Compound & System & Functional & Remark & Mean nearest-neighbor distance of W [Å] & Displacement of W from the lattice site [Å] & Mean nearest-neighbor distance of the replaced atom in the undoped host [Å] \\
\hline
W_Ti-doped cubic SrTiO$_3$ (Pm-3m) at 6.25% Ti-site occupancy (1.0×10^21 cm^-3) & periodic array of neutral dopants, at the undoped r2SCAN lattice, site symmetry m-3m & r²SCAN & not checked against measurements & 1.926 & 0.00 & 1.953 \\